Calculated properties

Crystal, System, Method, Rise of the O (at 58.73 fs) [Å], Rise of the O (at 80.17 fs) [Å]
"Si₀.₅Ge₀.₅(100)-(2×1) with one H on each dimer atom, then O added at 3.3 per nm²", "recoil ejection of O from the surface, 1.22 nm² slab at 0 K, O launched at 12.35 eV along the outward normal from 1.36 Å below the top atom, 2 bonds to substrate Si, single run", r2SCAN molecular dynamics, 3.50, 4.03